{"compound": "InGaZnO4 (amorphous, quench rate = 270 K/ps)", "system": "In atom (with a share of the trapped electrons; neighbours O at 2.15, 2.20, 2.20, 2.21 and 2.56 Å; nearest metal In at 2.80 Å; 4.25 Å from the defect) at interstitial H (charge -1; as a hydroxyl; nearest metals Ga at 2.3 Å, Ga at 2.8 Å, In at 3.3 Å, In at 3.3 Å and In at 3.6 Å)", "method": "HSE06 ΔSCF on r²SCAN geometries", "remark": "not checked against measurements; a learned potential made the glass; metals trap two of the electrons, and in HSE06 such forms are almost never as stable as charge +1; without the cell's charged background, about 0.2 eV higher per unit of positive charge", "In 3d binding energy relative to the average for indium in the defect-free film [eV]": -0.39}